First-principles data

compound; symmetry; case; theory; DOS near E_F (about ±0.4 eV) [states/eV per atom]
monoclinic CoFeCuGe2; P2/c; point defect Au_Cu, 1 in 6; r2SCAN meta-GGA; 0.586
monoclinic NiZr2Si2; C2/m; point defect Sb_Si (4-fold site), 1 in 12; GGA-PBEsol; 0.551
tetragonal Cu3ScY2; P4/mmm; -; DFT-LDA; 0.807
monoclinic Zn5CuHf6; C2/m; point defect Ga_Zn (site 1 of 3), 1 in 10; HSE06 hybrid DFT; 0.378